Simulation summary

compound	symmetry	case	method	remark	result	measured
Cu2S	P4_32_12	wavelength: 530, thickness: 500, diameter: 5, bias: 0, gap: HSE06, bands: semilocal, hole mobility: 2.7	a device simulation on DFT inputs	with an input set by hand	μp in the photodiode 2.7 cm2/V·s	-
Na2PbP2O7	P-1	-	the Bethe-Salpeter equation (on r2SCAN's bands)	-	lowest singlet exciton binding energy from the Bethe–Salpeter equation 1.002 eV; singlet–triplet exchange splitting of the lowest exciton 508.1 meV; polarization-maximized oscillator strength of the lowest bright excitonic transition 5.16 per nm³; total oscillator strength of the lowest bright exciton 1.72 per nm³; energy of the first non-dark singlet exciton relative to the lowest singlet 112 meV; energy offset ΔE of the lowest optically bright exciton from the lowest singlet state 112 meV	-
SrMo2O4(AsO4)2	P2_1/c	-	G0W0@r2SCAN	-	offset of the lowest direct bandgap above the fundamental bandgap in one-shot GW before excitonic corrections 0.07 eV	-
Ba2SnTe3	C2/c	-	r2SCAN+rVV10	-	net magnetic moment μ 0.00 μB/atom	-
(111)-oriented Zr2CuGe4 surface	Cmcm	-	r2SCAN+rVV10	-	surface energy 1.78 J/m2	-
(H3O)2TiF6	P41212	(001) surface	r2SCAN+rVV10	-	IP 9.81 eV	-
full-Heusler Ni2HfSn	-	-	DFT (PBEsol)	-	net magnetic moment μ 0.00 μB/atom	-
Ba2Cd6Sn3	P-62m	-	DFT (r2SCAN)	-	net magnetic moment μ 0.00 μB/atom	-
B1 YN	-	-	hybrid DFT (HSE06)	-	calculated E_gap 1.10 eV	band gap 1.5 eV
CaHgCd2Se4	I-42m	-	r2SCAN+rVV10	-	ρ 5.39 g cm⁻³; decomposition energy (negative if stable) 116 meV per atom; cohesion energy 2.95 eV/atom	-
In2BiSb	I-42d	-	rev-vdW-DF2	-	formation energy -0.01 eV/atom	-
rock salt MgSe	Fm-3m	temperature: 300, mass of: Se, mass: 32.1	Boltzmann equation in r2SCAN, with Se's mass set to 32.1	-	share of κ_lat due to interband phonon tunnelling at room temperature (r2SCAN, Boltzmann equation, mass substitution on one element) 1.78 %; four-phonon contribution to the total scattering rate of heat-carrying phonons at room temperature with one element's mass modified (BTE, r2SCAN) 21.4 %; phonon mean free path at 50% cumulative lattice thermal conductivity at room temperature (BTE, r2SCAN, one element's mass changed) 15.3 nm; κL along a at room temperature (BTE, r2SCAN, one element's mass modified) 10.96 W/(m K); b-axis lattice thermal conductivity at room temperature (BTE, r2SCAN) with the atomic mass of one element changed 10.96 W/(m K); κph ∥ c (300 K, phonon BTE, DFT-r2SCAN, modified mass for one element) 10.96 W/(m K)	-
defect chalcopyrite ZnGa2S4	-	-	HSE06, of the electrons alone, at long wavelengths	-	n_max − n_min 0.021; index of refraction (n) 2.283	-
Sc2Zr3N4	C2/m	(010) surface	DFT (r2SCAN)	-	vacuum work function 2.64 eV	-
Zn4TeSe2S	I-42m	-	full matrix elements in PBEsol, on HSE06's bands	-	electron mobility calculated with full electron–phonon matrix elements 730 cm2/V·s	-
(010)-oriented alpha'-Sr2SiO4 surface	-	-	DFT (r2SCAN)	-	surface energy 0.93 J/m2	-